| Formula | Symmetry | Method | Result |
|---|---|---|---|
| Rb2LiRhBr6 | P-3m1 | r²SCAN+rVV10 | absolute value of the nuclear quadrupole coupling constant of lithium 0.021 MHz; highest NQR transition frequency for Li 0.011 MHz; EFG tensor eigenvalue Vzz for Rh 0.51 ×10²¹ V/m²; η of the EFG at Rh 0.00; EFG tensor eigenvalue Vzz for Br 38.0 ×10²¹ V/m²; η of the EFG at Br 0.10 |
| tetragonal AlNi₉Zr₂ | P4/mmm | r2SCAN | absolute value of the nuclear quadrupole coupling constant of aluminum 0.929 MHz; highest NQR transition frequency for Al 0.279 MHz |
| Cs2Pd2NpTe4 | C2/m | r²SCAN+rVV10 | absolute value of the nuclear quadrupole coupling constant of palladium 132 MHz; highest NQR transition frequency for Pd 35.6 MHz |
| monoclinic VLi₂OF₄ | Cc | r²SCAN+U | absolute value of the nuclear quadrupole coupling constant of oxygen 0.814 MHz; highest NQR transition frequency for O 0.216 MHz |
| monoclinic Sr₂GeBr₆ | P2₁/c | r²SCAN+rVV10 | absolute value of the nuclear quadrupole coupling constant of germanium 9.24 MHz; highest NQR transition frequency for Ge 1.43 MHz |
| trigonal SnKCsF₆ | P312 | r2SCAN | absolute value of the nuclear quadrupole coupling constant of potassium 3.51 MHz; highest NQR transition frequency for K 1.75 MHz; EFG tensor eigenvalue Vzz for Sn 1.79 ×10²¹ V/m²; η of the EFG at Sn 0.00; EFG tensor eigenvalue Vzz for F 10.8 ×10²¹ V/m²; η of the EFG at F 0.05 |
| MgMn2(BO3)2 | R-3 | r²SCAN+U | absolute value of the nuclear quadrupole coupling constant of manganese 13.6 MHz; highest NQR transition frequency for Mn 4.08 MHz; EFG tensor eigenvalue Vzz for B 2.79 ×10²¹ V/m²; η of the EFG at B 0.00; absolute value of the nuclear quadrupole coupling constant of boron 2.74 MHz; highest NQR transition frequency for B 1.37 MHz |
| monoclinic Sn₃MnBr₆Cl₂ | C2/m | r²SCAN+U+rVV10 | absolute value of the nuclear quadrupole coupling constant of chlorine 16.3 MHz; highest NQR transition frequency for Cl 9.13 MHz |